Computed values

At the PBEsol on r2SCAN geometries level, Fe on Ag's site at the coherent twin boundary on (111) in Ag [Fm-3m] (remark: not checked against measurements) shows a ΔE_seg (site adjacent to the fault plane, nearest position, negative = segregation favored) of 0.047 eV and a segregation energy at the lowest-energy site near the fault (negative = bound) of 0.009 eV.

At the DFT (r2SCAN) level, an interstitial Na atom at the (10-10) inversion domain boundary (IDB* structure) in aluminum nitride [P63mc] (charge +1) (remark: not checked against measurements) shows a ΔE_seg, most favourable site in the fault, negative values favouring segregation of -1.250 eV.

At the DFT (r2SCAN) level, Ir substituting for Nb at the (112) coherent twin boundary in niobium [Im-3m] (after sliding sideways from the ideal structure) (remark: not checked against measurements) shows a ΔE_seg (site adjacent to the fault plane, nearest position, negative = segregation favored) of 0.168 eV and a segregation energy at the lowest-energy site near the fault (negative = bound) of 0.116 eV.

According to DFT (r2SCAN), Zn on Os's site at the I2 stacking fault on (0001) in Os [P63/mmc] (remark: not checked against measurements; the reference site may not be converged) has a ΔE_seg (site adjacent to the fault plane, nearest position, negative = segregation favored) of -0.580 eV.

According to HSE06 on r2SCAN geometries (VASP), Li in an interstitial site at the intrinsic (111) stacking fault in gallium phosphide [F-43m] (charge +1) (remark: not checked against measurements; uncertain by about 0.005 eV from the potential step across the fault) has a minimum segregation energy over sites in the planar fault, for the side of the polar fault on which the defect has the lower energy, negative if bound to the fault of 0.009 eV and a dopant segregation energy at the most favorable site near the fault, taken from the side of the polar fault with the lower dopant energy, negative values meaning segregation is favored of -0.005 eV.

According to RPBE on r2SCAN geometries, Sb substituting for Ru at the (10-11) coherent twin boundary in ruthenium [P63/mmc] (remark: not checked against measurements) has a ΔE_seg (smaller-volume site in the fault plane, negative = segregation favored) of -0.308 eV.

According to r2SCAN (VASP), the As_C substitutional defect at a (0001) double Shockley SF (DSSF) with (6,2) stacking in silicon carbide [P63mc] (4H polytype, Zhdanov numbers counted towards the Si face, charge +1) (remark: not checked against measurements; uncertain by about 0.01 eV from the potential step across the fault) has an energy change on moving the guest from a bulk cubic site on its lower-energy side of the polar fault to the site nearest the fault plane (negative if bound) of 0.179 eV and an energy change on moving the guest from a bulk cubic site on its lower-energy side of the polar fault to the lowest-energy site near the fault (negative if bound) of 0.008 eV.

According to DFT (r2SCAN), Pd substituting for Mo at the (112) coherent twin boundary in molybdenum [Im-3m] (remark: not checked against measurements) has a ΔE_seg (site adjacent to the fault plane, nearest position, negative = segregation favored) of -0.464 eV and a segregation energy at the lowest-energy site near the fault (negative = bound) of -0.548 eV.

At the r2SCAN (VASP) level, substitutional Te on the Sb site at the (111) intrinsic stacking fault in aluminum antimonide [F-43m] (charge +1) (remark: not checked against measurements; uncertain by about 0.005 eV from the potential step across the fault) shows a dopant segregation energy at the site closest to the fault plane, taken from the side of the polar fault with the lower dopant energy, negative values meaning segregation is favored of -0.011 eV.

According to DFT (r2SCAN), In_Ga at the PSF on the (11-20) plane in gallium nitride [P63mc] (with a shift of 1/2[1-101], charge 0) (remark: not checked against measurements) has a ΔE_seg (site adjacent to the fault plane, nearest position, negative = segregation favored) of -0.132 eV.

At the r2SCAN+rVV10 on rescaled rev-vdW-DF2 geometries level, As in place of one N atom 2.1 Å below the TiN(100) surface (remark: the same calculation in rev-vdW-DF2 missed its lab check on pure metals; reference state: run without spin, though it may be magnetic) shows a seg. energy (ref. like site at depth 4.3 Å, negative favors this site) of -0.14 eV.

At the rev-vdW-DF2 level, Si in place of one Al atom 2.9 Å below the Al-terminated NiAl(100) surface (remark: this method missed its lab check on pure metals) shows a seg. energy (ref. like site at depth 5.7 Å, negative favors this site) of 0.11 eV.

According to r2SCAN (VASP), interstitial sodium at a coherent (111) twin boundary in germanium [Fd-3m] (charge +1) (remark: not checked against measurements) has a ΔE_seg, most favourable site in the fault, negative values favouring segregation of -0.543 eV.

According to PBEsol on r2SCAN geometries, Mg replacing W at the peak of the γ-surface path for a 1/2[11-1] displacement on (112) in tungsten [Im-3m] (remark: not checked against measurements) has a ΔE_seg (site adjacent to the fault plane, nearest position, negative = segregation favored) of -0.467 eV.

According to RPBE on r2SCAN geometries, Bi replacing Cu at the peak of the γ-surface path for a 1/2[1-10] displacement on (110) in copper [Fm-3m] (remark: not checked against measurements) has a ΔE_seg (site adjacent to the fault plane, nearest position, negative = segregation favored) of -0.391 eV.

According to RPBE on rescaled rev-vdW-DF2 geometries, Pt in place of one Si atom in the top plane of the Co/Si-terminated CoSi(100) surface (remark: the same calculation in rev-vdW-DF2 missed its lab check on pure metals) has a seg. energy (ref. like site at depth 4.4 Å, negative favors this site) of -0.85 eV.